Simulation summary

HSE06-D3(BJ)//r²SCAN+rVV10 predicts that the reaction N-H* + SiH3(NsBu2) → N-SiH3* + HNsBu2 (first ligand exchange; NsBu2 = di-sec-butylamido) on β-Si3N4(0001) with 6.0 NH2 and 6.0 NH per nm² (1.50 nm² cell) has a slab ε_LUMO referenced to the vacuum level (after the step, any evolved gas removed) of -0.81 eV.
HSE06-D3(BJ)//r²SCAN+rVV10 predicts that the etch step (*Ge)2(*SiH)Ge• + CH2F2(g) → (*Ge)2(*SiH)GeF + CH2F(g) (the dangling bond taking F from CH2F2) on Si0.5Ge0.5(100)-(2×1), with one H on each dimer atom (1.22 nm² cell) (remark: its k-points omit Γ, so the gap may be too wide; one random arrangement of the alloy) has a position of the slab's lowest empty electronic level after the step and loss of any gaseous product (vacuum level set to zero) of -3.56 eV.
r²SCAN+rVV10 predicts that the reaction SiH2Cl2(g) + H* → SiH2Cl* + HCl(g) (exchange with a surface group; the molecule's Cl atom bonds to the surface group's H atom, and the rest of the molecule stays on the surface) at a surface N atom on H-covered AlN(0001̄) surface (H on three top atoms in four, 1.00 nm² cell) (remark: its k-points omit Γ, so the gap may be too wide) has a slab ε_LUMO referenced to the vacuum level (after the step, any evolved gas removed) of -0.91 eV.